1. Ca2Pt3CuGa4 in P-4m2, neutral Ga vacancy (site 1 of 3), 30-atom cell: r2SCAN meta-GGA mean outward displacement of first-shell atoms from the defect site 0.022 Å, max. displacement of host atoms 0.085 Å
2. LaAuCu₂ in Cmcm, no. 63: r2SCAN meta-GGA cell volume per atom 19 Å³/atom
3. BaVF6 in R-3m, (11-20) surface, 7.4 Å film: DFT (PBEsol) CBM depth below vacuum 5.5 eV
4. Nb₈Ir in I4/mmm, no. 139, (100) surface plane, film thickness 19.4 Å: DFT (PBEsol) γ_surf 3.0 J/m^2
5. WMo₂Ru₃ in P6̄m2, no. 187, (112̄0) surface plane, film thickness 4.1 Å: DFT-LDA (remark: doubtful: it includes the strain energy of another functional's geometry) γ_surf 3.4 J/m^2
6. Fe4Co3 in I4/mmm: DFT (PBEsol) total magnetic moment per atom 2.3 Bohr magnetons per atom
7. Ba₆SeS₄ in C2/m, no. 12: r2SCAN meta-GGA ΔE_mix vs. C2/m Ba₆S₅ and C2/m Ba₆Se₅ 2.847 meV atom⁻¹
8. Ra₂Sn in Fm3̄m, no. 225, neutral Sn_Ra defect, supercell size: 24 atoms: DFT (PBEsol) density of states within about 0.4 eV of the Fermi energy 0.631 states/eV per atom
9. MnPtAl in P6₃/mmc, no. 194, (112̄0) surface plane, film thickness 4.3 Å: DFT (PBEsol) computed bandgap energy 0.0 eV
10. RhNi₃ in Pm3̄m, no. 221, (111) surface plane, film thickness 6.2 Å: HSE06 hybrid DFT (remark: doubtful: it includes the strain energy of another functional's geometry) γ_surf 1.2 J/m^2
11. Zr₄ZnGa in I422, no. 97, Al_Ga defect, substitution level 1/4: HSE06 hybrid DFT substitution energy E_sub 0.4 eV
12. Ho2O3 in P-3m1: PBEsol+SOC (remark: not the ground state) max. atomic spin moment ms 3.723 μB, largest absolute orbital contribution to an atom's magnetic moment 3.293 μB
13. Zr₅Ni₂ in C2/c, no. 15: r2SCAN meta-GGA ΔEf -0.2 eV per atom
14. ordered InSbSe₀.₅S₀.₅ in Pm, no. 6: r2SCAN+D3(BJ) computed bandgap energy 1.1 eV
15. ordered In₀.₈Ga₀.₂P in I4̄, no. 82, (100) surface plane, film thickness 13.7 Å: r2SCAN+D3(BJ)-ATM CBM depth below vacuum 3.4 eV
16. 4H-cadmium bromide, two-dimensional crystal, 2 monolayers: r2SCAN+D4 CBM depth below vacuum 3.9 eV